Relaxed structures from a DFT study of the aqueous cleavage of the Al-N bond of Al(OH)2(H2O)-NHAl(OH)2(H2O) (a cluster model of AlN) by water; 3 further explicit waters, hydrolysis

They can include metastable forms and fragments. Learned potentials proposed many of the starting structures.

The products' complex (2 Al, 17 H, 1 N and 10 O atoms, singlet), relaxed in B3LYP-D4 in a continuum of water:
30
pbc="F F F"
O 1.935 -1.562 2.441
Al 1.55 -0.698 0.956
O 2.444 0.658 0.235
O 0.044 -1.38 0.057
N 2.684 -1.97 -0.135
Al -1.833 1.449 -0.969
O -3.087 0.641 -0.015
O -0.701 2.201 0.17
O -0.936 0.142 -1.793
O 1.704 0.81 -2.416
O 0.353 0.592 1.886
O -2.427 2.687 -2.057
O -2.1 -1.254 1.568
H 1.571 -1.211 3.264
H 2.239 1.543 0.564
H -0.385 0.182 2.368
H -0.288 -0.834 -0.737
H 2.421 -2.95 0.002
H -3.756 1.198 0.407
H -0.002 2.759 -0.198
H -1.391 -0.35 -2.49
H -2.559 -0.557 1.013
H 2.045 0.776 -1.49
H 0.751 0.597 -2.301
H -0.076 1.258 1.238
H 2.612 -1.786 -1.14
H 3.678 -1.899 0.1
H -3.016 2.417 -2.775
H -0.77 -1.448 0.648
H -2.703 -2.012 1.597
